Simulation summary

Within GGA-PBEsol, orthorhombic RuCuAl (Imma, orthorhombic) (-0.5% uniaxial strain along [001]) is found to have a magnetic moment of 0.16 μB per atom.
monoclinic Co3Ni3Cu (Cm, monoclinic) was studied in HISS, where its magnetic moment equals 1.16 μB per atom.
cubic ScHfIrCo (F-43m, cubic) (-2% biaxial strain in the (110) plane) was studied in r²SCAN, where its magnetic moment equals 0.26 μB per atom.
Ti2WMoCo8 (P3m1) was studied in AM05, where its magnetic moment equals 0.41 μB per atom.